{"formula": "AgCu4Ti", "sg": "F-43m, No. 216", "xc": "r²SCAN", "DOS within ~0.2 eV of EF [states/eV per atom]": 0.656, "isotropically averaged Drude plasma energy [eV]": 3.699, "orientationally averaged ρλ figure of merit [10⁻¹⁶ Ω m²]": 10.44}